According to PET-MAD-S 1.6 (machine-learned potential), In_Si in CuYSi in P4/nmm (on 1 of 8 sublattice sites) has an energy of substitution of 0.90 eV.
At the DFT-HSE06 level, Ag_Co in CoTiSi in P-62m (on 1 of 9 sublattice sites) shows an energy of substitution of 1.50 eV.
At the rSCAN level, Fe_Pt in 1T-platinum diselenide in P-3m1 (on 1 of 9 sublattice sites) (remark: doubtful: it includes the strain energy of another functional's geometry) shows an energy of substitution of 0.79 eV.
At the DFT-r2SCAN level, Ge_As (9-fold site) in Rh6CaAs4 in P-6m2 (on 1 of 12 sublattice sites) shows an energy of substitution of -0.29 eV.
At the SevenNet-0 (machine-learned potential) level, Cd substituting for In (site 5 of 7) in In7P6Sb in Cm (1 in 21) shows an energy of substitution of 0.01 eV.
According to PET-OMAD-S (machine-learned potential), Lu substituting for Pt (site 2 of 3) in Pt3Al in P4/mbm (1 in 24) has an energy of substitution of -1.21 eV.
According to DFT (LDA), Cl_As in chalcopyrite cadmium silicon arsenide in I-42d (on 1 of 16 sublattice sites) (remark: doubtful: it includes the strain energy of another functional's geometry) has an energy of substitution of 0.28 eV.
According to DFT-r2SCAN, Mg_In in InCu4 in C2/c (on 1 of 6 sublattice sites) has an energy of substitution of -0.12 eV.
According to DFT-r2SCAN, Bi substituting for Sn in CdSnPSb in P1 (1 in 10) (remark: doubtful) has an energy of substitution of 1.06 eV.
According to SG4, Bi_Si (site 4 of 7) in Si7C3 in Cm (on 1 of 21 sublattice sites) has an energy of substitution of 2.03 eV.
According to mBEEF, S_O in La5Si3O in P6_3/mcm (on 1 of 4 sublattice sites) (remark: doubtful: it includes the strain energy of another functional's geometry) has an energy of substitution of 1.96 eV.
At the DFT-PBEsol level, Se substituting for F (site 2 of 3) in Ba2F5 in Ibam (1 in 20) shows an energy of substitution of -3.58 eV.